Computed values

## MnMgF₄(001) (space group C2/c), thickness t = 7.3 Å
PET-OMat-S (machine-learned potential) results
surface energy per unit area: 0.53 J/m^2

## WRaF₆(112̄0) (space group R3̄m), thickness t = 3.8 Å
r2SCAN results
average nearest-neighbor distance: 2.067 Å
height difference between the highest and lowest nuclei in the film: 2.754 Å
shortest interatomic contact: 1.944 Å

## NbVO₄ (space group Pmma)
r2SCAN results
lattice parameter along the a axis: 3.933 Å
unit-cell parameter b: 6.213 Å
length of lattice vector c: 8.786 Å

## stibnite (Sb₂S₃), Ge-on-Sb substitution (3-fold site), sublattice concentration 1/16
SevenNet-0 (machine-learned potential) results
remark: doubtful: it includes the strain energy of another functional's geometry
ΔE_sub: 0.26 eV

## Pd₄NiIr₄ (space group Imm2)
HSE06 results
density of states within about 0.4 eV of the Fermi energy: 0.912 states/eV per atom
excess enthalpy over a mechanical mixture of I4/mmm Ir₄Ni₅ and I4/mmm Ir₄Pd₅: 13.71 meV per atom

## InAlCl6 (space group C2), sheet, 2 layers
HISS results
calculated VBM–CBM gap: 6.09 eV

## Pt₂W (space group P6/mmm)
PBEsol results
calculated VBM–CBM gap: 0.00 eV

## Al₂TiSr₃O₉ (space group P3̄m1)
SG4 results
density of states within about 0.4 eV of the Fermi energy: 0.566 states/eV per atom

## ZnMn₂C(112̄0) (space group R3̄m), thickness t = 7.0 Å
HISS results
calculated VBM–CBM gap: 0.00 eV

## EuAgP (space group P63/mmc), neutral N interstitial, 24-atom cell
r2SCAN results
spin polarization ratio near the Fermi energy: 98.71 %
total magnetization of the cell: 55 μ_B
maximum spin magnetic moment on a single atom: 6.868 μ_B

## AlCuTi₄ (space group P4/mmm), neutral vacancy on the Ti sublattice (next to 4 Al and 8 Ti), 24-atom supercell
BEEF-vdW results
density of states within about 0.4 eV of the Fermi energy: 1.007 states/eV per atom

## Hg2SnSiAs4 (space group I-4), Li substituting for Hg (site 2 of 2), 1 in 8
HSE06 results
remark: doubtful: it includes the strain energy of another functional's geometry
ΔE_sub: -0.54 eV

## ScInGaAlN4 (space group Pm)
PBEsol results
V/N: 12.8 Å³ per atom

## BaPtZn (space group P-6m2), (11-20) surface, 13.2 Å film
r2SCAN results
surface energy per unit area: 0.74 J/m^2

## Fe2Pd2NiPt5 (space group P1)
r2SCAN results
magnetization M: 0.99 Bohr magnetons per atom

## Ni₈Zr₃Mg (space group Cm), neutral vacancy on the Zr sublattice (next to 3 Mg, 12 Ni and 1 Zr), relative to the pure elements, supercell of 36 atoms
PBEsol results
remark: doubtful: it relaxed to a cell whose proportions differ from the given one's by over 8%
E_form: 2.03 eV